Computed values

Compound; Space group; System; experiment; Theory; Result
Cu2Co3O4; Pc; -; -; r2SCAN+U; "density 5.69 g/cm³; energy above competing phases 41 meV/atom"
FeAl3N4; P-42m; -; -; HSE06 hybrid DFT; theoretical band gap 2.08 eV
Cr8B; I4/mmm; -; -; r2SCAN meta-GGA; energy of formation 0.21 eV/atom
YMgPTe; Pnma; -; -; r2SCAN+rVV10; energy of formation -1.36 eV/atom
CaCuSb; P6_3/mmc; -; -; r2SCAN meta-GGA; energy of formation -0.79 eV/atom
Li2HgSiTe4; I-4; -; -; r2SCAN+rVV10; "shear modulus 11 GPa; Young's modulus 30 GPa"
Lu2ScCr6N9; R-3; -; -; HSE06 hybrid DFT; net moment 0.00 μB/atom
Cr2SiOSe4; P2_1; -; -; r2SCAN+rVV10; theoretical least direct gap 0.27 eV
RbB2F7; C2; -; -; HSE06 hybrid DFT; theoretical band gap 10.14 eV
Ag2MnCO2F6; P-1; -; -; r2SCAN meta-GGA; volume 15.4 Å³/atom
ZrTa2O6; P42/mnm; -; -; HSE06 hybrid DFT; "Young's modulus in HSE06 267 GPa; shear modulus in HSE06 101 GPa; bulk modulus 251 GPa"
ScCoPdSn; P4/nmm; (112) surface; -; DFT (PBEsol); surface energy 1.41 J/m2
Sc2TeSe; R3m; -; -; r2SCAN meta-GGA; net moment 0.00 μB/atom
LiSbN2; R-3m; -; -; r2SCAN meta-GGA; "density 5.89 g/cm³; energy above competing phases 202 meV/atom; cohesive energy 3.48 eV/atom"
GeWTe3; P-1; -; -; r2SCAN+rVV10; "density 7.77 g/cm³; energy above competing phases 18 meV/atom; cohesive energy 4.07 eV/atom; states at Fermi level 0.10 per eV per atom"
Mn2Ni4Al3; I4/mmm; -; -; r2SCAN meta-GGA; "largest atomic moment 3.74 μB; magnetisation 0.00 T; size of the spin polarisation at Fermi level 0.00 %; lead of parallel spins over the best other order -106 meV per magnetic atom"
Ti8VCr3Sn4; P-43m; -; -; r2SCAN meta-GGA; theoretical band gap 0.00 eV
praseodymium(III) hydride; C2/m; -; -; r2SCAN meta-GGA; bulk modulus 80 GPa
YHfGe2N5; P2_1/m; -; -; r2SCAN meta-GGA; energy of formation -0.92 eV/atom
Zr2CuSi; P2_1/c; -; -; r2SCAN meta-GGA; volume 17.6 Å³/atom
perovskite sodium nickel trifluoride; -; transition: Néel; Néel temperature 156 K (orthorhombic distorted perovskite); r2SCAN linear response, Monte Carlo; Néel temperature by linear response 186 K
LaHfSbO5; P2; -; -; r2SCAN+rVV10; net moment 0.00 μB/atom
Cu5NiAl6Se12; Pmm2; -; -; r2SCAN meta-GGA; "shear modulus 30 GPa; Young's modulus 80 GPa"
BaNi6Cr6GeO18; R-3; -; -; HSE06 hybrid DFT; theoretical band gap 3.84 eV